1. ordered Hg₀.₅Zn₀.₅Te [P6₃mc]: DFT (PBEsol) formation energy per atom -0.25 eV/atom
2. tetragonal PbTiO₃ [P4mm]: MACE-MPA-0+D3(BJ) (machine-learned potential) formation energy per atom -2.51 eV/atom; vs measured: formation enthalpy -1145.2 kJ/mol (tetragonal, 298 K)
3. Ni₃Al₄ [C2/m]: r2SCAN+rVV10 (remark: doubtful: it includes the strain energy of another functional's geometry) formation energy per atom -0.37 eV/atom
4. C2SiN4 [Pm]: PET-OMAD-S (machine-learned potential) (remark: doubtful: the cell isn't fully relaxed) formation energy per atom 0.07 eV/atom
5. Y₂Sc₃N₅ [R3̄m]: PET-OMAD-S (machine-learned potential) formation energy per atom -1.96 eV/atom
6. CrHfN₂ [P4/mmm]: MS2 (remark: doubtful: it includes the strain energy of another functional's geometry) formation energy per atom -1.22 eV/atom
7. ordered Si₁.₂₅Ge₁.₇₅P₄ [P1]: PET-OMAD-S (machine-learned potential) formation energy per atom 0.06 eV/atom
8. ordered GeS₁.₅Se₀.₅, 2D slab: r2SCAN+rVV10 (remark: doubtful: it includes the strain energy of another functional's geometry) formation energy per atom -0.24 eV/atom
9. BaAl₂ZrO₆ [I4̄2m]: revTPSS formation energy per atom -2.99 eV/atom
10. Er₄CoSi₁₂ [Im3̄m]: DFT (PBE) formation energy per atom -0.28 eV/atom
11. Hf₂Nb₃N₅ [R3̄m]: DFT (PBEsol) formation energy per atom -1.54 eV/atom
12. Ag₂PtZn [P4/mmm]: SevenNet-l3i5 (machine-learned potential) (remark: doubtful: it relaxed to a cell whose proportions differ from the given one's by over 8%) formation energy per atom 0.03 eV/atom
13. orthorhombic LaLuO₃: r2SCAN meta-GGA (remark: doubtful: it includes the strain energy of another functional's geometry) formation energy per atom -3.94 eV/atom
14. Lu₂Bi₂AsCl [P3m1]: PBE+D3(BJ) formation energy per atom -0.65 eV/atom
15. W₃VS₇Se [P3m1]: DFT (PBEsol) (remark: doubtful: it includes the strain energy of another functional's geometry) formation energy per atom -0.93 eV/atom
16. rhombohedral LaAlO3 [R-3c]: DFT (PBE) formation energy per atom -3.32 eV/atom; vs measured: formation enthalpy -3588 kJ/mol for La2Al2O6 (298 K)